Computed values

Ta at the coincidence interface of Ir(111) with cubic (3C) SiC(111) terminated by Si, one solute atom per 0.77 nm², matched at 4:3 surface cells, rotated by 30°, SiC strained by 1.9% and 1.9% by DFT (r2SCAN) (remark: this method missed its lab check; an idealized interface, with no sites tried inside the SiC; the conductor would break within itself first; includes a transfer of charge that parted faces wouldn't have) => Rice-Wang change in the work of separation per solute atom (negative if embrittling) (solute on the SiC fracture surface) 4.00 eV, change in the work of separation per area (solute on the SiC fracture surface) 0.83 J/m²
Mn-doped Σ13 (510)[001] symmetric tilt grain boundary in bcc Mo, one solute atom per 0.76 nm² by DFT (r2SCAN) (remark: only its sign was checked against measurements) => Rice-Wang change in the work of separation per solute atom (negative if embrittling) (solute at its most stable site on either fracture surface) -0.98 eV, change in the work of separation per area (solute at its most stable site on either fracture surface) -0.21 J/m²
Zr at the Σ11 (113)[1-10] symmetric tilt grain boundary in fcc Al, one solute atom per 0.93 nm² by RPBE (remark: only its sign in r2SCAN was checked against measurements; may depend on the cell's size) => Rice-Wang change in the work of separation per solute atom (negative if embrittling) (solute left where the cleavage finds it) 1.17 eV
hydrogen atom occupying an interstitial hole at the (11-21) twin grain boundary in WC-type TaN, one solute atom per 0.66 nm² by DFT-PBEsol (remark: not checked against measurements) => Rice-Wang change in the work of separation per solute atom (negative if embrittling) (solute at its most stable site on either fracture surface) -1.75 eV
P substituting for Si at the coincidence interface of tetragonal MoSi2(110) with Ti(0001), one solute atom per 0.71 nm², matched at 4:9 surface cells, rotated by 0.1°, Ti strained by 2.8% and 2.5% by DFT (r2SCAN) (remark: this method missed its lab check; an idealized interface, with no sites tried inside the Ti; a lower structure may exist; a lower, rearranged form isn't counted; the conductor would break within itself first) => Rice-Wang change in the work of separation per solute atom (negative if embrittling) (solute on the Ti fracture surface) -0.49 eV, change in the work of separation per area (solute on the Ti fracture surface) -0.11 J/m²
Sn replacing W at the (211) twin in C11b-structured WSi2, one solute atom per 0.85 nm² by DFT (r2SCAN) (remark: not checked against measurements) => Rice-Wang change in the work of separation per solute atom (negative if embrittling) (solute at its most stable site on either fracture surface) -3.66 eV, change in the work of separation per area (solute at its most stable site on either fracture surface) -0.69 J/m², free-surface segregation energy from a substitutional site in bulk WSi2 (negative if bound) (solute at its most stable site on either fracture surface) -6.10 eV
Zr at the Mo(110)/TiN(111) coincidence interface with N-terminated TiN, one solute atom per 0.98 nm², matched at 14:13 surface cells, rotated by 0.8°, TiN strained by 0.2% and -2.7% by DFT-PBEsol (remark: the same calculation in r2SCAN missed its lab check; an idealized interface, with no sites tried inside the TiN; the fracture surfaces are metastable) => Rice-Wang change in the work of separation per solute atom (negative if embrittling) (solute on the TiN fracture surface) -3.46 eV
Pd segregated at the Σ3 (112)[1-10] symmetric tilt grain boundary in fcc Rh, one solute atom per 0.71 nm² by DFT-PBEsol (remark: only its sign in r2SCAN was checked against measurements) => Rice-Wang change in the work of separation per solute atom (negative if embrittling) (solute at its most stable site on either fracture surface) -0.51 eV
B substituting for Si at the coincidence interface of tetragonal MoSi2(110) with N-terminated TiN(111), one solute atom per 0.71 nm², matched at 4:9 surface cells, rotated by 0.1°, TiN strained by 0.9% and 0.6% by RPBE (remark: the same calculation in r2SCAN missed its lab check; an idealized interface, with no sites tried inside the TiN; the fracture surfaces are metastable) => Rice-Wang change in the work of separation per solute atom (negative if embrittling) (solute on the TiN fracture surface) -1.12 eV
Ag at the coincidence interface of Ru(0001) with Ta-terminated WC-type TaN(0001), one solute atom per 1.01 nm², matched at 16:13 surface cells, rotated by 13.9°, TaN strained by 2.2% and 2.2% by DFT-PBEsol (remark: the same calculation in r2SCAN missed its lab check; an idealized interface, with no sites tried inside the TaN; the conductor would break within itself first) => Rice-Wang change in the work of separation per solute atom (negative if embrittling) (solute on the Ru fracture surface) -1.00 eV
Si substituting for Ru at the coincidence interface of RuAl(110) with Si-terminated 3C-SiC(111), one solute atom per 1.64 nm², matched at 13:20 surface cells, rotated by 16.1°, SiC strained by 0.8% and -1.3% by DFT (r2SCAN) (remark: this method missed its lab check; an idealized interface, with no sites tried inside the SiC; the host has moments that may be an artifact; includes a transfer of charge that parted faces wouldn't have) => Rice-Wang change in the work of separation per solute atom (negative if embrittling) (solute on the SiC fracture surface) -0.36 eV, change in the work of separation per area (solute on the SiC fracture surface) -0.04 J/m²
Mg_Ni substitutional defect at the Σ9 (221)[1-10] symmetric tilt GB in NiAl (CsCl type), one solute atom per 0.74 nm² by RPBE (remark: not checked against measurements; the cut leaves faces that lie above the crystal's plain ones) => Rice-Wang change in the work of separation per solute atom (negative if embrittling) (solute at its most stable site on either fracture surface) -1.63 eV
Ta substituting for Ru at the Σ3 (111)[1-10] symmetric tilt grain boundary in CsCl-type RuAl, one solute atom per 0.62 nm² by DFT (r2SCAN) (remark: not checked against measurements; the fracture surfaces are metastable) => Rice-Wang change in the work of separation per solute atom (negative if embrittling) (solute at its most stable site on either fracture surface) -0.75 eV, change in the work of separation per area (solute at its most stable site on either fracture surface) -0.19 J/m², free-surface segregation energy from a substitutional site in bulk RuAl (negative if bound) (solute at its most stable site on either fracture surface) -1.20 eV
Cl at the Σ11 (113)[1-10] symmetric tilt grain boundary in fcc Au, one solute atom per 0.71 nm² by RPBE (remark: only its sign in r2SCAN was checked against measurements) => Rice-Wang change in the work of separation per solute atom (negative if embrittling) (solute at its most stable site on either fracture surface) -2.11 eV
W substituting for Si at the coincidence interface of Si-terminated CoSi2(111) with two sheets of graphene, one solute atom per 1.10 nm², matched at 3:7 surface cells, rotated by 10.9°, graphene strained by 0.1% and 0.1% by r2SCAN+rVV10 (remark: the same calculation in r2SCAN missed its lab check; an idealized interface, with no sites tried inside the graphene) => Rice-Wang change in the work of separation per solute atom (negative if embrittling) (solute on the CoSi2 fracture surface) 0.02 eV, change in the work of separation per area (solute on the CoSi2 fracture surface) 0.00 J/m²
Ta at the Cu(111)/C-terminated 3C-SiC(-1-1-1) coincidence interface, one solute atom per 0.72 nm², matched at 13:9 surface cells, rotated by 13.9°, SiC strained by -1.4% and -1.4% by RPBE (remark: the same calculation in r2SCAN missed its lab check; an idealized interface, with no sites tried inside the SiC) => Rice-Wang change in the work of separation per solute atom (negative if embrittling) (solute on the Cu fracture surface) 1.33 eV
Zr at the Σ9 (111)/(-1-15)[1-10] ATGB of fcc Cu, one solute atom per 1.00 nm² by DFT-PBEsol (remark: only its sign in r2SCAN was checked against measurements) => Rice-Wang change in the work of separation per solute atom (negative if embrittling) (solute left where the cleavage finds it) 0.53 eV
Cl_Sc at the CSL interface between Al3Sc(111) and wurtzite AlN(000-1) with N termination of the AlN, one solute atom per 1.16 nm², matched at 4:13 surface cells, rotated by 13.9°, AlN strained by 3.2% and 3.2% by DFT (r2SCAN) (remark: this method missed its lab check; an idealized interface, with no sites tried inside the AlN; a lower, rearranged form isn't counted; the conductor would break within itself first; the fracture surfaces are metastable; includes a transfer of charge that parted faces wouldn't have) => Rice-Wang change in the work of separation per solute atom (negative if embrittling) (solute on the AlN fracture surface) 0.26 eV, change in the work of separation per area (solute on the AlN fracture surface) 0.04 J/m²
S at the Ir(111)/N-terminated wurtzite AlN(000-1) coincidence interface, one solute atom per 0.77 nm², matched at 4:3 surface cells, rotated by 30°, AlN strained by 1% and 1% by RPBE (remark: the same calculation in r2SCAN missed its lab check; an idealized interface, with no sites tried inside the AlN; the fracture surfaces are metastable) => Rice-Wang change in the work of separation per solute atom (negative if embrittling) (solute on the Ir fracture surface) -3.32 eV
Cl at the (20-21)[1-210] symmetric tilt grain boundary in hcp Ru, one solute atom per 0.72 nm² by RPBE (remark: only its sign in r2SCAN was checked against measurements) => Rice-Wang change in the work of separation per solute atom (negative if embrittling) (solute left where the cleavage finds it) -3.99 eV
Cl substituting for Co at the coincidence interface of B20 CoSi(001) with Ru(0001), one solute atom per 0.96 nm², matched at 5:15 surface cells, rotated by 11.6°, Ru strained by 2.5% and -1.4% by DFT (r2SCAN) (remark: this method missed its lab check; an idealized interface, with no sites tried inside the Ru; r2SCAN probably overstates its magnetism; may not be fully relaxed; the host has moments that may be an artifact; the interface was relaxed in a higher electronic state; the conductor would break within itself first) => Rice-Wang change in the work of separation per solute atom (negative if embrittling) (solute on the CoSi fracture surface) -4.79 eV, change in the work of separation per area (solute on the CoSi fracture surface) -0.80 J/m²
Al3Sc(111) / TaN(0001) (WC type, N-terminated) coincidence interface containing interstitial B, one solute atom per 0.87 nm², matched at 1:4 surface cells, rotated by 0°, TaN strained by -1.6% and -1.6% by DFT-PBEsol (remark: the same calculation in r2SCAN missed its lab check; an idealized interface, with no sites tried inside the TaN; the conductor would break within itself first; the fracture surfaces are metastable) => Rice-Wang change in the work of separation per solute atom (negative if embrittling) (solute on the Al3Sc fracture surface) -0.82 eV
Al at the coincidence interface of Mo(110) with two sheets of graphene, one solute atom per 1.12 nm², matched at 16:22 surface cells, rotated by 6.2°, graphene strained by -0.1% and -2.6% by rev-vdW-DF2 (remark: the same calculation in r2SCAN missed its lab check; an idealized interface, with no sites tried inside the graphene) => Rice-Wang change in the work of separation per solute atom (negative if embrittling) (solute on the graphene fracture surface) 3.53 eV
N at the Rh(111)/TiN(001) coincidence interface, one solute atom per 1.00 nm², matched at 16:11 surface cells, rotated by 4.3°, TiN strained by 2.4% and -0.8% by DFT (r2SCAN) (remark: this method missed its lab check; an idealized interface, with no sites tried inside the TiN; the host has moments that may be an artifact) => Rice-Wang change in the work of separation per solute atom (negative if embrittling) (solute on the TiN fracture surface) 0.42 eV, change in the work of separation per area (solute on the TiN fracture surface) 0.07 J/m²